Simulation summary

Formula, Space group, Case, Method, Mean shielding of ²⁵Mg [ppm], Spread of ²⁵Mg's shielding between its sites [ppm]
MgGeP2, I-42d, element: Mg, PBEsol, 467.1, 0